When neutral Va_Nb in trigonal Ba3MnNb2O9 (space group P-3m1) (30-atom supercell, elemental reference states) is calculated with PBEsol, the ΔE_f is 6.37 eV.
When the (001) monoclinic GeSi5 surface (space group P2/c) (H-terminated 12.3 Å slab) is calculated with SG4, the valence band maximum below the vacuum level is 4.87 eV.
We ran r²SCAN+SOC on the (001) orthorhombic Sc3Ga2N5 surface (space group Immm) (film 7.7 angstroms in thickness) (remark: doubtful: it includes the strain energy of another functional's geometry) and found that its surface energy γ is 2.80 J/m².
When Se_I (next to 1 Bi, 4 I, 4 O and 4 Y) in a sheet of YBiO2I2 (1/8 substitution) is calculated with r²SCAN+D3(BJ) (remark: doubtful), the valence band maximum below the vacuum level is 6.47 eV.
We ran N12 on neutral Ga_La in rhombohedral LaRh2CoGa4 (space group R-3m) (calculated in a cell of 32 atoms) and found that its density of states within about 0.4 eV of the Fermi energy is 0.562 states/eV per atom.
When a neutral Mo-on-Ga antisite in MoGaO4 (space group I41md) (36-atom cell, from the pure elements) is calculated with r²SCAN+D3(BJ) (remark: doubtful: it includes the strain energy of another functional's geometry), the ΔE_f is 0.25 eV.
When Ga3AlP4 (space group I212121) is calculated with r²SCAN, the theoretical widest band gap in the vicinity of the Fermi level is 1.879 eV and the theoretical E_gap (HOMO-LUMO) is 1.879 eV.
When a neutral Al vacancy (site 4 of 4) in CaMg3Al8 (space group P3m1) (36-atom cell) is calculated with LDA, the density of states within about 0.4 eV of the Fermi energy is 0.436 states/eV per atom.
We ran r²SCAN on the (110) tetragonal Pd3Te surface (space group I-4) (film 14.4 angstroms in thickness) and found that its density of states within about 0.2 eV of the Fermi energy is 0.404 states/eV per atom.
When trigonal TaSn2 (space group P3_212) is calculated with r²SCAN, the density of states within about 0.4 eV of the Fermi energy is 0.403 states/eV per atom.
We ran r²SCAN on hexagonal CmCl3 (space group P6_3/m) and found that its volume per atom is 25.2 Å3/atom.
We ran PBEsol on Ru substituting for Fe (next to 6 Fe, 5 Mn and 3 Ni) in Mn3Fe3Ni (space group R3m) (1 in 12) (remark: doubtful) and found that its cell length a is 3.972 angstrom, its c lattice constant is 16.99 angstrom, its ⟨d⟩ from the doped site to its 14 NNs is 2.615 angstrom and its volumetric strain based on volume per atom is 1.356 %.